DFT results

Compound & System & Theory & Remark & E$_{vac}$ − E$_{VBM}$ [eV] \\
\hline
WSTe & two-dimensional (2D) nanosheet, bilayer, one layer rotated by 180°, S at the hollow site & PBE+D3(BJ) & doubtful & 3.21 \\
molybdenum disulfide & two-dimensional (2D) nanosheet, bilayer, 0° twist, S at the hollow site & optB86b-vdW & doubtful & 5.50 \\